Computed values

According to PBEsol, Hf segregated at the Σ9 (114)[1-10] symmetric tilt grain boundary in bcc Mo (one solute atom per 0.84 nm²) (remark: the same calculation in r2SCAN missed its lab check) has a segregation energy at the preferred site with respect to the substitutional position in bulk Mo (negative = exothermic) of -1.21 eV.
According to PBEsol, AlNi3 (Pm-3m, No. 221) (L12 structure, in shear on (111) along [1-10], other stresses relaxed) has a strain along the plane normal under 1.4% shear of 0.0 %, a strain along the plane normal under 3.5% shear of 0.0 %, a strain along the plane normal under 7% shear of 0.1 %, a strain along the plane normal under 10.5% shear of 0.2 %, a strain along the plane normal under 14% shear of 0.3 % and a strain along the plane normal under 16.2% shear of 0.3 %.
According to HSE06, Ga-on-As substitution close to the Al2O3/In0.5Ga0.5As(001) interface, In0.5Ga0.5As cation-terminated (2.6 Å into the In0.5Ga0.5As from interface 1, the upper cation-terminated (001) face of In0.5Ga0.5As against Al2O3, at a site bonded to 2 Ga + 2 In) (remark: one site in one model) has a total spin magnetisation in charge state -1 of 1 Bohr magnetons, a d(Ga–Ga), shortest bond of the Ga atom, q = -1 of 2.399 angstrom, an IAO atomic charge of Ga for the defect in charge state -1 of -0.37 e and a highest Hirshfeld atomic spin density, on Ga, q = -1 of 0.24 Bohr magnetons.
According to r2SCAN, a hydrogen–vacancy defect pair (H_i–Vac_Ga) in β-Ga2O3 (C2/m, No. 12) (on the Ga site with 4 O neighbours at a mean 1.84 Å, net spin 2 μB at charge +2 and 1 μB at charge +1) (remark: the same atoms are lower as another defect; such values missed their lab check) has an E(q = +1, R_eq of q = +2) − E(q = +1, R_eq of q = +1) of 2.21 eV.
At the r2SCAN+rVV10 level, the etch step HCl(g) → Cl (on 1 Zr) + H (on 1 O) (HCl splitting its H-Cl bond, starting over Zr and O) on hydroxylated monoclinic ZrO2(001), with 7.5 bridging OH per nm² (1.07 nm² cell) shows a slab HOMO energy vs. vacuum before the reaction step of -7.10 eV, an energy of the lowest unoccupied state of the initial slab, referenced to vacuum of -2.71 eV and a μ_⊥(products adsorbed) − μ_⊥(initial surface) per cell, positive toward the vacuum of -0.18 e Å.
At the r2SCAN level, 3C-SiC (F-43m) with Be on 6.25% of the Si sites (3.0×10²¹ cm⁻³) (periodic array of neutral dopants, at the undoped r2SCAN lattice, site symmetry -43m, no spin-orbit coupling) (remark: not checked against measurements; another form is close in energy, and other methods may prefer it) shows a ΔE_VBM (doped − undoped, lowest sublevel, minority spin) of -0.598 eV, a spectral weight of the lowest VBM-derived level (minority spin) of 16 %, a doping-induced shift of the second-lowest level of the split valence band edge (minority spin) of 0.362 eV and a spectral weight of the next-to-lowest minority-spin level formed by the splitting of the top of the valence band of 83 %.
At the optB86b-vdW level, a bilayer of WSiGeN4 (N-Ge-N-W-N-Si-N from the bottom) on WSiGeN4 (N-Si-N-W-N-Ge-N from the bottom) in AbBcBbA BcCaCcB stacking (sites lettered from the bottom, anions in capitals) (remark: not checked against measurements) shows a computed bandgap energy of 1.5 eV.
According to transition-state theory on RPBE with PBEsol's prefactor, a single Zn adatom at a close-packed step of Ta(110) (remark: the same calculation in r2SCAN+rVV10 missed its lab check on barriers; the prefactor is assumed, and may be tenfold off) has a single-path rate of adatom descent at the step via atomic exchange at 25 °C of 0.00075 s⁻¹, a single-path rate of adatom descent at the step via atomic exchange at 100 °C of 0.86 s⁻¹, a single-path rate of adatom descent at the step via atomic exchange at 250 °C of 2700 s⁻¹ and a single-path rate of adatom descent at the step via atomic exchange at 400 °C of 230000 s⁻¹.
According to r2SCAN with HSE06 band edges, Er on Zr's site in HfZrO4 (P21) (an ordered alloy, with the pure elements as reservoirs) (remark: the guest's 4f shell is frozen; not checked against measurements) has an E_form (E_F at midgap) of 0.58 eV and a lowest-formation-energy charge state at midgap of -1 e.
At the rev-vdW-DF2 level, Ni(CH2CHCH2)Cp adsorbed on Ni/Si-terminated NiSi(111) precovered with 4.3 I per nm² (1.16 nm² cell) shows a shortest C–Si bond length between adsorbate and surface of 1.91 angstrom, a largest Ni-C bond length inside the adsorbate of 2.16 angstrom and a longest carbon-carbon bond length in the adsorbate of 1.50 angstrom.
According to r2SCAN+rVV10, the band of the scissor of NH2 bonded to Hf (one mode per cell) at the reacting site after the step O-HfBr3* + NH3 → O-HfBr2(NH2)* + HBr (earlier: HfBr4 binds at O-H and loses Br as HBr) on α-cristobalite SiO2(101) with 4.9 single silanols per nm² (1.6 nm² cell) (remark: not checked against measurements; the product may have lower forms) has an I_IR per cell (E ⊥ surface) of 7.0 km/mol.
According to PBE0-D3(BJ)/SMD//B3LYP-D4, the reaction of HF with Se(GeH3)(GeH2OH) in water to give SeH(GeH3) and GeH2F(OH) (undissociated molecules at 1 mol/L in pure water, no explicit solvent) (remark: checked against only a few measurements; the continuum hydrates HF too weakly) has a Δ_rG(25 °C) of -4.0 kJ/mol.
According to r2SCAN with semicore states, an O atom (bonded to 4 In at 2.14 to 2.27 Å) in non-crystalline In–Ga–Zn oxide with [In]:[Ga]:[Zn] = 3:2:1 (defect-free, quenched sample 5) (remark: such values missed their lab check; a learned potential made the glass) has a ¹⁷O C_Q of -1.38 MHz.
According to r2SCAN-D4//ωB97X-D3(BJ), the gas-phase abstraction step [Ru(cymene)(chd)] + CH3 → [Ru(cyclo[C(CH(CH3)2)CHCHC(CH2)CHCH])(chd)] + CH4 (chd: 1,3-cyclohexadiene, cymene: p-cymene) (remark: the same calculation in ωB97M-V missed its lab check on activation energies) has a H(TS) − H(separated reactants) at 298 K on the doublet (S = 1/2) surface of 27.1 kJ/mol.
At the rev-vdW-DF2 level, the band of the Hf-O stretch of O bonded to Hf and two Zn (mixed with the Zn-O stretch of O bonded to Hf and two Zn; skeletal bend at Zn bonded to four O; one mode per cell) at the reacting site after the step O-HfCl3* + H2O → O-HfCl2(OH)* + HCl (earlier: HfCl4 binds at O-H and loses Cl as HCl) on amorphous InGaZnO4 with 6.9 OH/nm² (1.2 nm² cell) (remark: not checked against measurements; one small patch, and a learned potential made the glass; other bonds also changed, which the equation doesn't show; the product may have lower forms) shows an I_IR per cell (E ⊥ surface) of 41 km/mol.
According to RPBE-D3//r2SCAN+rVV10, EtSH adsorbed on hydroxylated α-Al2O3(1-102), with 4.1 terminal OH and 4.1 bridging OH per nm² (coverage 0.82 per nm², intact) (remark: not checked against measurements; at best metastable, as a reacted form is lower in r2SCAN+rVV10) has an energy of adsorption, negative when adsorption is favorable of -1.05 eV.
According to r2SCAN on r2SCAN+rVV10 geometries, a surface O atom (bonded to 4 La; 1.0 Å below the adsorbate-free surface's top heavy atom) beside reacted Si2H6 (split into SiH3 (on O) and SiH3 (on La)) on bare hexagonal La2O3(0001) (coverage 0.83 per nm²) (remark: other products may be lower; a little less sure, as it converged slowly) has a Bader charge on core-ionised O, counting the hole's positive charge of -0.85 e.
At the RPBE//rev-vdW-DF2 level, IrH(CO)4 on O-precovered Ir(111) (7.4 O/nm²) (1.61 nm² cell) (remark: the same calculation in rev-vdW-DF2 missed its lab check on clean surfaces; an adsorbed state may be short-lived) shows an E_ad (negative = bound) of -0.04 eV.
At the r2SCAN+rVV10//rev-vdW-DF2 level, solid Pb(C6H12NS2)2 (C6H12NS2 has SMILES CCN(C(=S)[S-])C(C)C) (molecular crystal, space group C2/c, 2 formula units per primitive cell) (remark: the same calculation in rev-vdW-DF2 missed its lab check on differences between like compounds) shows a ΔH_subl at T = 298 K of 172.1 kJ/mol.
According to ωB97X-D3(BJ), the gas-phase abstraction Rh(C2H4)2(acac) + Cl → Rh(CH3C(O)CHC(CH2)O)(C2H4)2 + HCl (acac: acetylacetonate) has a R_C–H (reacting bond in reactant 1) of 1.10 angstrom, a Mayer bond order of the first reactant's reacting carbon–hydrogen bond of 0.96, a Hirshfeld charge of Rh in the first reactant of 0.36 e and a partial charge on the reacting carbon atom of the first reactant (Hirshfeld) of -0.12 e.
According to r2SCAN-D4 on a saddle from the learned potential OrbMol-v2, the insertion reaction B(CH3)3 + SiF2 → CH3B(CH3)SiF2CH3 in the gas phase (remark: not checked against measurements; DFT didn't confirm this saddle) has an electronic energy of the singlet transition state relative to the separated reactants of -27.5 kJ/mol.
At the transition-state theory on RPBE//r2SCAN+rVV10 level, the etch step (*Si)SiF3 + *Ge-F → *Si-*Ge + SiF4(g), where the two that stay were already bonded before the step (SiF4 leaving, with a neighbour's F; once the site has reacted with 2 F2) on Si0.5Ge0.5(100)-(2×1), with one F on each dimer atom (at the Si that starts bonded to F at 1.56, F at 1.58, F at 1.60 and Si at 2.33 Å, whose 2.33 Å bond breaks, 1.22 nm² cell) (remark: r2SCAN+rVV10 missed its lab check on barriers; one random arrangement of the alloy) shows a log10(k/s⁻¹) for barrier crossing at 25 °C of -0.6, a log10(k/s⁻¹) for barrier crossing at 250 °C of 5.1 and a log10(k/s⁻¹) for barrier crossing at 600 °C of 8.1.
According to HISS, a zinc dopant on a hafnium site (Zn_Hf) in hafnon (HfO4Si) (net spin 1 μB at charge -1 and 0 μB at charge -2) (remark: one charge is never the lowest (negative U); such values missed their lab check) has an E(q = -1, R_eq of q = -2) − E(q = -1, R_eq of q = -1) of 1.24 eV, an electron–phonon coupling strength (Huang–Rhys factor) in charge state -1, from the geometry of charge state -2 of 34, an effective phonon frequency ħΩ for charge state -1 in the -1/-2 configuration coordinate diagram of 31 meV, an E(q = -2, R_eq of q = -1) − E(q = -2, R_eq of q = -2) of 1.57 eV, an electron–phonon coupling strength (Huang–Rhys factor) in charge state -2, from the geometry of charge state -1 of 40 and an effective phonon frequency ħΩ for charge state -2 in the -1/-2 configuration coordinate diagram of 34 meV.
At the binary-encounter-Bethe (BEB) theory on G0W0 levels//ωB97X-D3(BJ) level, gaseous InCp3 (name: tris(cyclopentadienyl)indium) (remark: not checked against measurements) shows a total electron impact ionisation cross-section at 70 eV of 41.8 Å², a total electron impact ionisation cross-section at 100 eV of 40.3 Å², a total electron impact ionisation cross-section at 200 eV of 31.8 Å², a total electron impact ionisation cross-section at 500 eV of 18.6 Å² and a total electron impact ionisation cross-section at 1000 eV of 11.3 Å².